DFT results

C on Se's site beside a vacancy of Se in the same plane in free-standing monolayer 2H-MoSe2 was studied in r2SCAN+rVV10 (remark: not checked against measurements), where its binding energy (neutral defects, isolated defects minus complex) equals -0.02 eV.